When Mo((CH3)3CN)2(N(CH3)2)2 adsorbed on Mo/Si-terminated tetragonal MoSi2(110) is calculated with detailed balance with unit sticking on rev-vdW-DF2 (remark: this method missed its lab check on binding energies), the log10(kd/s⁻¹) for desorption at 200 °C is -9.4, the log10(kd/s⁻¹) for desorption at 300 °C is -3.6 and the log10(kd/s⁻¹) for desorption at 400 °C is 0.5.
When CH4/Mo(110) is calculated with detailed balance with unit sticking on optB88-vdW//rev-vdW-DF2 (remark: the same calculation in rev-vdW-DF2 missed its lab check on binding energies), the log10(kd/s⁻¹) for desorption at 200 °C is 10.8, the log10(kd/s⁻¹) for desorption at 300 °C is 10.9 and the log10(kd/s⁻¹) for desorption at 400 °C is 11.0.
When C6H6/Ru(10-15) is calculated with detailed balance with unit sticking on r2SCAN+rVV10//rev-vdW-DF2 (remark: the same calculation in rev-vdW-DF2 missed its lab check on binding energies), the log10(kd/s⁻¹) for desorption at 200 °C is -14.1, the log10(kd/s⁻¹) for desorption at 300 °C is -8.8 and the log10(kd/s⁻¹) for desorption at 400 °C is -5.1.